isotropic Eliashberg theory in PBEsol predicts that LaPt3Si (P4mm, tetragonal) has an isotropic Eliashberg Tc of 1.0 K. Measurements on LaPt3Si (P4mm) find a superconducting temperature of 0.6 K.
isotropic Eliashberg theory in PBEsol predicts that LaPdSn (P-62m, hexagonal) has an isotropic Eliashberg Tc of 0.0 K.
isotropic Eliashberg theory in PBEsol predicts that AcAu2 (P6/mmm, hexagonal) has an isotropic Eliashberg Tc of 0.2 K.
isotropic Eliashberg theory in PBEsol predicts that LiPdBeAl (F-43m) has an isotropic Eliashberg Tc of 0.9 K.